DFT results

[r2SCAN+rVV10] amorphous TiO2 surface with an OH density of 4.1 nm⁻², reaction O-H* + MoO2Cl2 → O-MoO2Cl* + HCl at a full inhibitor layer of butanethiol (bound by BuSH + OH* → C4H9S* + H2O; 2.7 per nm²), 1.46 nm² supercell (remark: an unconfirmed saddle; one patch of a glass that a learned potential made): atoms-in-molecules (AIM) charge of the reacting H atom at the transition state = 0.47 e, atoms-in-molecules (AIM) charge of the reacting Mo atom at the transition state = 2.46 e, atoms-in-molecules (AIM) charge of the reacting Cl atom at the transition state = -0.51 e
[r2SCAN+rVV10] amorphous Si3N4 with 4.3×10¹⁴ cm⁻² NH2 and 4.3×10¹⁴ cm⁻² NH, reaction [C4H10N]H* + HfCp(NMe2)3 → [C4H10N]Hf(C5H5)(NMe2)2* + HNMe2 (HfCp(NMe2)3 = (cyclopentadienyl)tris(dimethylamido)hafnium) at a full inhibitor layer of butylamine (bound by BuNH2 → C4H11N*; 1.7 per nm²), 1.16 nm² supercell (remark: an unconfirmed saddle; one patch of a glass that a learned potential made; other bonds change too; the slab has a lower form): atoms-in-molecules (AIM) charge of the reacting H atom at the transition state = 0.48 e, atoms-in-molecules (AIM) charge of the reacting Hf atom at the transition state = 2.40 e
[r2SCAN+rVV10] amorphous SiO2 with 4.1 OH per nm², reaction O-H* + Ru(acac)2(CO)2 → O-Ru(acac)(CO)2* + Hacac (Ru(acac)2(CO)2 = bis(acetylacetonato)dicarbonylruthenium) at a full inhibitor layer of bis(dimethylamino)dimethylsilane (bound by SiMe2(NMe2)2 + H* → SiC4H12N* + C2H7N; 2.1 per nm²), 1.45 nm² cell (remark: a structure isn't fully relaxed; one patch of a glass that a learned potential made; the slab has a lower form): atoms-in-molecules (AIM) charge of the reacting H atom at the transition state = 0.66 e, atoms-in-molecules (AIM) charge of the reacting Ru atom at the transition state = 1.42 e
[r2SCAN+rVV10] m-HfO2(-111) surface with mixed hydroxylation, 2.3 bridging and 2.3 terminal OH per nm², reaction O-H* + Ta(NtBu)(NEt2)3 → O-Ta(NtBu)(NEt2)2* + HNEt2 (first ligand exchange), 1.31 nm² surface cell: Bader partial charge of the reacting hydrogen atom at the transition state = 0.58 e, Bader partial charge of the reacting tantalum atom at the transition state = 2.54 e, Bader partial charge of the reacting nitrogen atom at the transition state = -1.20 e
[r2SCAN+rVV10] bare Ru(0001), reaction [C6H5N]H* + Ti(NMe2)4 → [C6H5N]Ti(NMe2)3* + HNMe2 (Ti(NMe2)4 = tetrakis(dimethylamido)titanium) at a full inhibitor layer of aniline (bound by aniline → C6H6N* + ½ H2; 1.9 per nm²), 1.57 nm² cell: atoms-in-molecules (AIM) charge of the reacting H atom at the transition state = 0.49 e, atoms-in-molecules (AIM) charge of the reacting Ti atom at the transition state = 2.04 e
[r2SCAN+rVV10] hydroxylated monoclinic ZrO2(-111), with 2.3 terminal OH, 2.3 bridging OH and 2.3 H2O per nm², reaction O-H* + GaMe3 → O-GaMe2* + CH4 (first ligand exchange), 1.33 nm² surface cell: Bader partial charge of the reacting hydrogen atom at the transition state = 0.45 e, Bader partial charge of the reacting gallium atom at the transition state = 1.48 e, Bader partial charge of the reacting carbon atom at the transition state = -0.49 e